Computed values

With r2SCAN+rVV10, we obtain for cubic Co2MnGa(100) with a C49 ZrSi2(010) overlayer a work of separation of 4.97 J/m², a shortest distance across of 2.14 Å and a contact potential of 1.04 eV.

Calculations on P-3m1 PtS2(0001) on Fd-3m ZnAl2S4(111) with r2SCAN+rVV10 yield a work of separation of 0.68 J/m², a shortest distance across of 2.47 Å and an interface dipole of -0.14 eV.